ordered BeSnAs0.5P1.5 (C2, no. 5); r2SCAN shifted to the HSE06 gap; refractive index at 589 nm (at 13° from a): 3.43; refractive index at 589 nm (along b): 3.63; refractive index at 589 nm (at 13° from c): 3.66
NaLiCoO3 (C2/c, no. 15); r2SCAN+U shifted to the HSE06 gap; refractive index at 589 nm (at 44° from a): 2.31; refractive index at 589 nm (along b): 2.56; refractive index at 589 nm (at 32° from c): 2.79
ScCrAsO6 (P42nm, no. 102); r2SCAN+U shifted to the HSE06 gap; refractive index at 589 nm (across c): 2.99; refractive index at 589 nm (along c): 2.64
YAgTe2O8 (I-4, no. 82); r2SCAN shifted to the HSE06 gap; refractive index at 589 nm (across c): 2.17; refractive index at 589 nm (along c): 2.09